Calculations on Au3Cu7 [C2/m] (+2.4% uniaxial strain along [100]) with EAM (force field) yield an E_strain of 2.865 meV per atom and a σ (uniaxial, tension positive) of 2.811 GPa.
With rigid-ion Morse (force field), we obtain for GeSi2O6 [#21] ((001) in-plane biaxial strain of -1.6%) an E_strain of 3.159 meV per atom and an avg. in-plane stress (+ = tension) of -2.138 GPa.
With r²SCAN, we obtain for YAuOS [#67] ((001) in-plane biaxial strain of +1%) an E_strain of 1.648 meV per atom and an avg. in-plane stress (+ = tension) of 1.570 GPa.
With r²SCAN, we obtain for Ta2Nb2VC5 [#160] (+1.5% (0001) biaxial strain, out-of-plane dimension fixed) (remark: doubtful) an E_strain of 10.48 meV per atom.
With MACE-MPA-0 (machine-learned potential), we obtain for V4Pd4AgAu3 [#5] ((001) in-plane biaxial strain of +0.5%) an E_strain of 0.302 meV per atom and an avg. in-plane stress (+ = tension) of 0.612 GPa.
With r²SCAN, we obtain for Ca3SiO [Imma] (-4.5% biaxial strain in the (010) plane) an E_strain of 47.79 meV per atom and an avg. in-plane stress (+ = tension) of -8.807 GPa.
With PET-MAD-S 1.6 (machine-learned potential), we obtain for Ti6ZnSn [#123] (+1.5% (001) biaxial strain, out-of-plane dimension fixed) an E_strain of 4.867 meV per atom and an avg. in-plane stress (+ = tension) of 2.986 GPa.
Calculations on CdHg4Se5 [#82] ((001) in-plane biaxial strain of -3%) with PET-MAD-S 1.6+D3(BJ) (machine-learned potential) yield an E_strain of 4.940 meV per atom and an avg. in-plane stress (+ = tension) of -0.977 GPa.